[G0W0@ωB97X-D3(BJ)//ωB97X-D3(BJ)] gaseous InCl2(NH2), name: amidodichloroindium (remark: not checked against measurements): BE of occupied level 2 (levels counted from the highest, degeneracies grouped) = 11.7 eV, BE of occupied level 3 (levels counted from the highest, degeneracies grouped) = 11.7 eV, BE of occupied level 4 (levels counted from the highest, degeneracies grouped) = 12.2 eV, BE of occupied level 5 (levels counted from the highest, degeneracies grouped) = 12.6 eV, BE of occupied level 6 (levels counted from the highest, degeneracies grouped) = 13.2 eV, BE of occupied level 7 (levels counted from the highest, degeneracies grouped) = 15.3 eV
[PBEsol] bare W(110) surface, band of the symmetric Mo-C stretch of C bonded to Mo and O (one mode per cell) at the reacting site after the step Mo(CO)6 → Mo(CO)5* + CO*, slab model with a cell area of 1.1 nm² (remark: the product may have lower forms): mean bond length ⟨r⟩ of the stretching bonds = 2.017 Å
[PBEsol on r²SCAN geometries] TiAlN2 (I41/amd), Os migration by the vacancy mechanism, an ordered alloy, on N's site, paired with a vacancy of N (remark: the same calculation in r2SCAN missed its lab check): activation energy of diffusion at a fixed vacancy concentration = 2.21 eV
[r2SCAN] Mo (Im3̄m, cubic), W_Mo-N_i pair, 108-site supercell, pair separation 2.17 Å, 4 common host neighbors, N coordinated by 5 Mo: relaxation volume change ΔV_rel on pairing = -0.1 Å3, maximum host-atom displacement = 0.36 Å, W Bader charge = 0.09 e, shortest tungsten-molybdenum distance = 2.75 Å, off-center displacement of W = 0.05 Å, N Bader charge = -1.53 e